DFT results

ωB97X-D3(BJ) predicts that gaseous Zn(acac)2 (name: bis(acetylacetonato)zinc) has a charge on the Zn atom from Hirshfeld population analysis (HPA) of 0.55 e and a Hirshfeld charge on each acetylacetonato ligand of -0.28 e.
ωB97X-D3(BJ) predicts that gaseous Zn(SMe)2 (name: bis(methanethiolato)zinc) has a charge on the Zn atom from Hirshfeld population analysis (HPA) of 0.46 e and a Hirshfeld charge on each methanethiolato ligand of -0.23 e.
ωB97X-D3(BJ) gives gaseous Zn(OAc)2 (name: bis(acetato)zinc) a charge on the Zn atom from Hirshfeld population analysis (HPA) of 0.63 e and a Hirshfeld charge on each acetato ligand of -0.31 e.
ωB97X-D3(BJ) predicts that gaseous Zn(Me-amd)2⁻ (doublet, rearranged, anion of: bis(N,N'-dimethylacetamidinato)zinc) (remark: the ion is at best metastable) has a charge on the Zn atom from Hirshfeld population analysis (HPA) of 0.17 e and a Zn Hirshfeld spin population of 0.71.
ωB97X-D3(BJ) predicts that gaseous Zn(nPr)⁻ (singlet, anion of: propylzinc) has a charge on the Zn atom from Hirshfeld population analysis (HPA) of -0.44 e and a Hirshfeld charge on the propyl ligand of -0.56 e.
ωB97X-D3(BJ) predicts that gaseous ZnF(acac)⁺ (doublet, cation of: (acetylacetonato)fluorozinc) has a charge on the Zn atom from Hirshfeld population analysis (HPA) of 0.72 e, a charge on the F atom from Hirshfeld population analysis (HPA) of -0.35 e, an acac ligand charge (Hirshfeld) of 0.63 e, a Zn Hirshfeld spin population of 0.01, a F Hirshfeld spin population of 0.00 and a Hirshfeld spin population on the acetylacetonato ligand of 0.99.
ωB97X-D3(BJ) gives gaseous ZnEtI⁺ (doublet, cation of: ethyliodozinc) a charge on the Zn atom from Hirshfeld population analysis (HPA) of 0.61 e, a Hirshfeld (stockholder) charge of the coordinated ethyl group of 0.39 e, a charge on the I atom from Hirshfeld population analysis (HPA) of 0.00 e, a Zn Hirshfeld spin population of 0.16, a Hirshfeld spin population summed over the atoms of the ethyl ligand of 0.73 and an I Hirshfeld spin population of 0.12.
ωB97X-D3(BJ) gives gaseous ZnCl2(NMe3)⁻ (doublet, anion of: dichloro(trimethylamine)zinc) a charge on the Zn atom from Hirshfeld population analysis (HPA) of 0.06 e, a per-atom Cl Hirshfeld charge of -0.49 e, a Hirshfeld charge on the trimethylamine ligand of -0.08 e, a Zn Hirshfeld spin population of 0.73, a Hirshfeld atomic spin population of each Cl of 0.07 and a Hirshfeld spin population on the trimethylamine ligand of 0.12.